DFT-r2SCAN gives LaZn5Al7 in Imm2 an energy width ΔE of the hyperbolic window of 0.00 eV and an absorptive part ε_2 of the interband dielectric function averaged from 800 to 2500 nm of 92.